Computed values

| crystal | case | theory | remark | ionization potential [eV] |
|---|---|---|---|---|
| WMoS4 | sheet, +2% biaxial strain in its plane | GGA-PBE | - | 5.69 |
| zirconium nitride chloride | ultrathin sheet, uniaxial strain ε_yy = +1.5%, y in-plane and ⊥ shortest lattice vector | GGA-PBEsol | - | 6.68 |
| Sb2SeTe2 | ultrathin sheet, +2% uniaxial strain along the shortest lattice vector | GGA-PBEsol | - | 4.96 |
| gallium(II) sulfide | ultrathin sheet, at the lattice parameters of GaSe | r2SCAN+D3(BJ) | - | 6.29 |
| BiSbSeTe2 | sheet | PBE0@PBE | - | 5.76 |
| ordered GeS0.5Se0.5 | ultrathin sheet, in-plane strain: +0.5%, biaxial | HSE06 | - | 4.63 |
| PtZrSnSe6 | sheet, on the lattice of HfZrSnSe6 | GGA-PBEsol | - | 5.81 |
| TiS2 | sheet | r²SCAN | - | 6.11 |
| molybdenum dibromide dioxide | ultrathin sheet, in-plane strain: +1%, biaxial | HSE06@PBE | - | 7.77 |
| BiSbTe3 | ultrathin sheet | PBEsol+D3 | doubtful | 5.08 |
| ordered W0.5Mo0.5Te2 | ultrathin sheet | GGA-PBE | - | 4.79 |
| WAsBr | ultrathin sheet, in-plane strain: +0.5%, biaxial | r²SCAN | doubtful | 6.07 |
| WSSe | ultrathin sheet | GGA-PBEsol | doubtful | 5.82 |
| Sc2SeTe2 | ultrathin sheet | GGA-PBEsol | doubtful | 5.33 |
| In5GaSe6 | ultrathin sheet, in-plane strain: +3%, biaxial | HSE06 | - | 6.25 |
| SnBiSbS4 | ultrathin sheet | GGA-PBE | doubtful | 5.87 |